Calculated properties

HfO2, (001) film, about 8 Å thick, with W for the outermost Hf
functional: DFT-PBE
E$_{vac}$ − E$_{CBM}$: 3.6 eV

β-tin nitride, (0001)-oriented surface, 5.2 Å thick film
functional: DFT-PBE
E$_{vac}$ − E$_{CBM}$: 5.5 eV

Hf$_2$ZrS$_6$, freestanding sheet
functional: PW91
E$_{vac}$ − E$_{CBM}$: 5.2 eV

Zr$_3$Cl$_4$F$_2$, freestanding sheet
functional: PBEsol+SOC
E$_{vac}$ − E$_{CBM}$: 2.9 eV

MgCdZn2S4 (R3m), (11-20) surface, 9.8 Å film
functional: DFT-HSE06
E$_{vac}$ − E$_{CBM}$: 3.3 eV

Ba$_2$HfO$_4$ (I4/mmm, No. 139), (001)-oriented surface, 6.8 Å thick film
functional: HSE06@PBE
E$_{vac}$ − E$_{CBM}$: 0.9 eV

chalcopyrite silver indium sulfide (I-42d, No. 122), (110)-oriented surface, 8.2 Å thick film
functional: HSE06@PBE
E$_{vac}$ − E$_{CBM}$: 4.4 eV

bismuth antimonide (BiSb) (R3m, No. 160), (11-20)-oriented surface, 11.1 Å thick film
functional: rSCAN
E$_{vac}$ − E$_{CBM}$: 4.3 eV

Cd$_2$ZnSeTe$_2$ (P3m1, No. 156), (11-20)-oriented surface, 8.8 Å thick film
functional: DFT-PBEsol
E$_{vac}$ − E$_{CBM}$: 4.0 eV

BaAg2SnSe4 (I222), (010) surface, 3.7 Å film
functional: DFT-PBEsol
E$_{vac}$ − E$_{CBM}$: 3.9 eV

WSSe (R3m, No. 160), freestanding sheet, 3-layer stack
functional: HSE06@PBE
remark: doubtful
E$_{vac}$ − E$_{CBM}$: 4.8 eV

SnGeS$_2$ (Pmc2$_1$, No. 26), freestanding sheet, 2-layer stack
functional: rev-vdW-DF2
remark: doubtful
E$_{vac}$ − E$_{CBM}$: 3.3 eV

Si$_3$H (P-3m1, No. 164), freestanding sheet, 1-layer
functional: rev-vdW-DF2
E$_{vac}$ − E$_{CBM}$: 3.9 eV

CdHgZn$_3$S$_5$ (R3m, No. 160), (11-20)-oriented surface, 3.9 Å thick film
functional: DFT-PBE
E$_{vac}$ − E$_{CBM}$: 3.7 eV

GeSiO$_4$ (Pmn2$_1$, No. 31), (100)-oriented surface, 5.5 Å thick film
functional: DFT (LDA)
E$_{vac}$ − E$_{CBM}$: 5.3 eV

Ga3Al2P5 (R3m), (11-20) surface, 7.7 Å film
functional: PBE+D3
E$_{vac}$ − E$_{CBM}$: 4.4 eV

MgCoO$_2$ (Pmn2$_1$, No. 31), (100)-oriented surface, 4.9 Å thick film
functional: PBE0
remark: not the ground state; doubtful
E$_{vac}$ − E$_{CBM}$: 2.2 eV

MgZnSSe (P3m1), (11-20) surface, 6.0 Å film
functional: DFT-PBEsol
E$_{vac}$ − E$_{CBM}$: 3.4 eV

W2SSe3 (C2/m), sheet, 2 layers
functional: r2SCAN+D3(BJ)
E$_{vac}$ − E$_{CBM}$: 3.9 eV

wurtzite mercury telluride (P6$_3$mc, No. 186), (10-10)-oriented surface, 15.9 Å thick film
functional: DFT-PBEsol
E$_{vac}$ − E$_{CBM}$: 4.6 eV
observed: HgTe (F-43m): electron affinity 5.5 eV

rocksalt calcium sulfide (Fm-3m, No. 225), (001)-oriented surface, 5.6 Å thick film
functional: DFT-PBE
E$_{vac}$ − E$_{CBM}$: 2.2 eV

HfSSe, neutral Se-on-S antisite (site 1 of 3) in a sheet, 27-atom cell
functional: DFT-PBEsol
E$_{vac}$ − E$_{CBM}$: 5.1 eV

In$_5$GaTe$_2$Se$_4$, freestanding sheet
functional: HSE06@PBE
remark: doubtful
E$_{vac}$ − E$_{CBM}$: 4.1 eV

1T-tin diselenide (P-3m1, No. 164), freestanding sheet, 1-layer
functional: PBE+D3(BJ)
E$_{vac}$ − E$_{CBM}$: 5.2 eV
observed: SnSe2 (P-3m1): electron affinity 5.18 eV (n-type)